Computed values

r2SCAN + SOC predicts that holes in Sr3Sn2O7 (space group Cmcm) (remark: The holes are so heavy that they may hop rather than move in bands, which the calculation assumes) has a Seebeck coefficient (1e+18 cm⁻³ doping, 900 K) of 849 uV/K, a Seebeck coefficient (1e+19 cm⁻³ doping, 900 K) of 651 uV/K, a Seebeck coefficient (1e+20 cm⁻³ doping, 900 K) of 452 uV/K and a Seebeck coefficient (1e+21 cm⁻³ doping, 900 K) of 254 uV/K.

r2SCAN+rVV10 and r2SCAN predicts that MgZn2Te3 (space group Cc, monoclinic) has an elastic constant C46 of -6.9 GPa.